DFT results

[DFT (PBEsol)] trigonal MoNb3C2N2 in No. 156: elastic constant C33 = 811.2 GPa, elastic constant C44 = 182.6 GPa, Poisson's ratio (Hill average) = 0.252, longitudinal speed of sound in a polycrystal = 8.428 km/s, transverse speed of sound in a polycrystal = 4.856 km/s, elastic Debye temperature = 728.4 K